Simulation summary

- amorphous Ta2O5 with 4.7 OH per nm², reaction [C2H5O]* + MoCl5 → Cl* + [C2H5O]MoCl4 at a full inhibitor layer of ethanol (bound by EtOH + OH* → C2H5O* + H2O; 4.7 per nm²), 1.27 nm² cell, gas at 10 Pa: transition-state theory on r²SCAN+rVV10 (remark: not checked against measurements; in the adsorbed product the ligand only bridges to the surface; one patch of a glass that a learned potential made; the slab has a lower form; with estimated vibrations) log10 of the prefactor of desorption of the gaseous product in s⁻¹ (400 °C) 18.9
- amorphous SiO2 with 4.1 OH per nm², reaction O-H* + Ru(EtCp)2 → O-Ru(EtCp)* + EtCpH (Ru(EtCp)2 = bis(ethylcyclopentadienyl)ruthenium) at a full inhibitor layer of bis(dimethylamino)dimethylsilane (bound by SiMe2(NMe2)2 + H* → SiC4H12N* + C2H7N; 2.1 per nm²), less one molecule per cell,, 1.45 nm² cell, gas at 10 Pa: transition-state theory on r²SCAN+rVV10 (remark: not checked against measurements; one patch of a glass that a learned potential made; the reference layer relaxed to a lower form; the slab has a lower form; with estimated vibrations) log10 of the prefactor of desorption of the gaseous product in s⁻¹ (250 °C) 20.5
- Si0.5Ge0.5(100), with OH on each dimer's Si and H on its Ge, on alternate sides of the row, reaction OH* + aniline → NHPh* + H2O, 1.22 nm² cell, gas at 10 Pa: transition-state theory on r²SCAN+rVV10 (remark: not checked against measurements; one random arrangement of the alloy) log10 of the prefactor of desorption of the gaseous product in s⁻¹ (250 °C) 16.0
- hydroxylated m-ZrO₂(1̄11) with 4.5 bridging OH/nm², reaction [C4H10O3P]H* + Ru(EtCp)2 → [C4H10O3P]Ru(EtCp)* + EtCpH (Ru(EtCp)2 = bis(ethylcyclopentadienyl)ruthenium) at a full inhibitor layer of butylphosphonic acid (bound by BuPO3H2 + OH* → PC4H10O3* + H2O; 4.5 per nm²), 1.33 nm² supercell, gas pressure 10 Pa: transition-state theory on r²SCAN+rVV10 (remark: not checked against measurements; the reference layer relaxed to a lower form; with estimated vibrations) log10 of the prefactor of desorption of the gaseous product in s⁻¹ (250 °C) 19.1
- clean Co(0001), reaction [C2H5O]* + HfCl4 → Cl* + [C2H5O]HfCl3 at a full inhibitor layer of ethanol (bound by EtOH → C2H5O* + ½ H2; 5.4 per nm²), less one molecule per cell,, 1.47 nm² supercell, gas pressure 10 Pa: transition-state theory on r²SCAN+rVV10 (remark: not checked against measurements; other bonds change too; the reference layer relaxed to a lower form; with estimated vibrations) log10 of the prefactor of desorption of the gaseous product in s⁻¹ (250 °C) 19.3, log10 of the rate constant of desorption of the gaseous product in s⁻¹ (250 °C) 10.3
- bare (100) face of TiN, reaction [C6H6N]* + Mo(PhEt)2 → [C6H6N]Mo(PhEt)* + PhEt (Mo(PhEt)2 = bis(ethylbenzene)molybdenum) at a full inhibitor layer of aniline (bound by aniline → C6H6N* + ½ H2; 4.5 per nm²), less one molecule per cell,, 1.78 nm² supercell, gas pressure 10 Pa: transition-state theory on r²SCAN+rVV10 (remark: not checked against measurements; with estimated vibrations) log10 of the prefactor of desorption of the gaseous product in s⁻¹ (250 °C) 18.9, log10 of the rate constant of desorption of the gaseous product in s⁻¹ (250 °C) 12.1